DFT results

According to SevenNet-0 (machine-learned potential), a (0001) slab of ReRu$_{3}$ (space group P6$_{3}$/mmc) (4.3 Å thick film) has a surface energy of 2.22 J/m2.
According to PET-MAD-S 1.6+D3(BJ) (machine-learned potential), a (100) slab of Cd$_{2}$ZnTe$_{3}$ (space group I$\bar{4}$m2) (6.9 Å thick film) has a surface energy of 0.44 J/m2.
At the PET-OMAD-S+D3(BJ) (machine-learned potential) level, a (110) slab of cubic GaAs (4.0 Å thick film) shows a surface energy of 0.81 J/m2. Experiment gives the (110) surface of GaAs (F-43m) a surface energy of 0.76 J/m² (single crystal, (110) face, double cantilever beam).
At the r2SCAN level, a (001) slab of CaZnF$_{4}$ (space group I4$_{1}$/a) (8.2 Å thick film) shows a surface energy of 0.61 J/m2.
At the PBE level, the (11-20) surface of Y2Sc2Si3 (space group P-6m2) (11.8 Å film) (remark: doubtful: it includes the strain energy of another functional's geometry) shows a surface energy of 1.07 J/m2.
At the PBEsol level, a (100) slab of orthorhombic PdSi (16.6 Å thick film) shows a surface energy of 1.82 J/m2.
At the PBE level, a (11$\bar{2}$0) slab of Cd$_{5}$S$_{2}$SeTe$_{2}$ (space group R3m) (6.5 Å thick film) (remark: doubtful: it includes the strain energy of another functional's geometry) shows a surface energy of 0.24 J/m2.
According to WC, a (11$\bar{2}$0) slab of Mn$_{2}$BiAs (space group P$\bar{6}$m2) (3.8 Å thick film) (remark: doubtful: it includes the strain energy of another functional's geometry) has a surface energy of 0.78 J/m2.
According to TPSS, a (100) slab of rutile GeO$_{2}$ (space group P4$_{2}$/mnm) (8.8 Å thick film) (remark: doubtful: it includes the strain energy of another functional's geometry) has a surface energy of 0.92 J/m2.
According to optB88-vdW, a (11$\bar{2}$0) slab of HfZrN$_{2}$ (space group P$\bar{6}$m2) (6.3 Å thick film) (remark: doubtful: it includes the strain energy of another functional's geometry) has a surface energy of 2.76 J/m2.
At the PBEsol level, the (010) surface of Ag3In2BiO6 (space group C2/m) (10.2 Å film) shows a surface energy of 0.81 J/m2.
At the PET-OMAD-S (machine-learned potential) level, a (110) slab of LaIr$_{2}$As$_{2}$ (space group P4/nmm) (6.5 Å thick film) shows a surface energy of 1.02 J/m2.